First-principles data

Q: What does GAM give for ordered YFe2Si0.5Ge1.5 [Amm2] (remark: doubtful: it relaxed to a cell whose proportions differ from the given one's by over 8%)?
A: The ΔE_f is -0.30 eV atom⁻¹.

Task: estimate the r²SCAN result for SnW2Se3S2Te [Cm] (remark: doubtful: it includes the strain energy of another functional's geometry).
Answer: ΔE_f -0.35 eV atom⁻¹

Q: What does PET-OMAD-S (machine-learned potential) give for ordered TlBr0.6I0.4 [C2/m]?
A: The ΔE_f is -0.79 eV atom⁻¹.

Q: What does PBEsol+D3 give for AuRbH2 [R-3m] (remark: doubtful: it relaxed to a cell whose proportions differ from the given one's by over 8%)?
A: The ΔE_f is -0.11 eV atom⁻¹.